DFT results

At the SevenNet-l3i5+D3(BJ) (machine-learned potential) level, rhombohedral Sn$_{6}$SiGe$_{7}$ (R3m) shows an elastic stiffness constant C$_{44}$ of 12.83 GPa, a Poisson's ratio (Voigt–Reuss–Hill average) of 0.371 and a H$_{V}$ (empirical estimate) of 2.382 GPa.
At the HISS level, the (100) surface plane of tetragonal SrAg$_{2}$Zn$_{2}$ (P4/nmm) (8.9 Å thin film) (remark: doubtful: it includes the strain energy of another functional's geometry) shows a specific surface energy of 0.72 J/m^2.
At the PBEsol level, $\mathrm{Ag_{Cu}}$ in monoclinic NaTl$_{3}$Cu$_{4}$Te$_{2}$O$_{12}$ (C2/m) (1 out of 8) (remark: not the ground state; doubtful: the cells may be in different spin or electronic states, so their differences needn't come from the stated change) shows a total spin magnetic moment of the cell of 6 μB.
According to r2SCAN, the (110) surface plane of tetragonal Ru$_{2}$PtCuAl$_{2}$ (P4/mmm) (4.3 Å thin film) has a specific surface energy of 1.92 J/m^2.
At the r2SCAN level, tetragonal Co$_{2}$VSi$_{2}$ (I4/mmm) shows a lattice parameter a of 3.541 Å, a unit-cell edge length c of 9.661 Å, a ρ of 6.167 g/cm³, a mean nearest-neighbour distance of 2.299 Å and an average distance d$_{avg}$ from Si to the 5 nearest atoms of 2.202 Å.
At the PBEsol level, CdSnO3 (R3c) shows a CBM effective mass of 0.15 m₀.
According to PBEsol, $\mathrm{v_{As}}^{0}$ (site 2 of 2) in orthorhombic CuPbAsS$_{3}$ (Pmn2$_{1}$) (calculated in a cell of 24 atoms) (remark: doubtful) has a total spin magnetic moment of the cell of 0.482 μB and a maximum spin magnetic moment on a single atom of 0.110 μB.
According to PBEsol, Y substituting for Sr in Sr2MnCu3Ge4 (C222) (1 in 6) has a N(E) within ~0.4 eV of E$_{F}$ of 0.413 states/eV per atom, a degree of spin polarisation around E$_{F}$ of 12.80 % and a maximum spin magnetic moment on a single atom of 3.282 μB.
At the r²SCAN+D3(BJ)-ATM level, the (11$\bar{2}$0) surface plane of rhombohedral Cu$_{6}$Al (R$\bar{3}$m) (5.2 Å thin film) (remark: doubtful: it includes the strain energy of another functional's geometry) shows a specific surface energy of 1.88 J/m^2.
At the PBEsol+SOC level, $\mathrm{C_{i}}^{0}$ in triclinic CuN$_{3}$C$_{3}$H$_{4}$Cl (P$\bar{1}$) (calculated in a cell of 24 atoms) (remark: doubtful: differences from other cells or methods may come from unequal k-meshes, smearings or other settings) shows a maximum spin magnetic moment on a single atom of 0.689 μB.
At the HISS level, the (010) surface plane of orthorhombic Ag$_{2}$GeS$_{2}$Te (Imm2) (17.8 Å thin film) shows a CBM depth below vacuum of 4.39 eV.
At the PBEsol level, $\mathrm{Au_{Pt}}$ in rhombohedral La$_{6}$Ir$_{2}$PtNi (R3) (1 out of 4) shows a N(E) within ~0.4 eV of E$_{F}$ of 0.782 states/eV per atom.
According to r²SCAN+D3(BJ), the (100) surface plane of orthorhombic GaS (Pnnm) (10.4 Å thin film) (remark: doubtful: it includes the strain energy of another functional's geometry) has a specific surface energy of 0.25 J/m^2.
According to r2SCAN, monoclinic Sr$_{3}$RhC$_{3}$P$_{2}$N (Pm) has an incompressibility of 33 GPa.
At the r2SCAN level, the (100) surface plane of orthorhombic ordered Mg$_{0.5}$Zn$_{0.5}$Se (Pmn2$_{1}$) (10.2 Å thin film) shows a calculated band-gap energy of 2.85 eV.
At the r2SCAN level, vanadium on the aluminum site (site 1 of 3) in ZrGa2-type TiAl$_{2}$ (1 out of 24) shows a N(E) within ~0.4 eV of E$_{F}$ of 0.496 states/eV per atom, a degree of spin polarisation around E$_{F}$ of -3.38 % and a maximum spin magnetic moment on a single atom of 1.200 μB.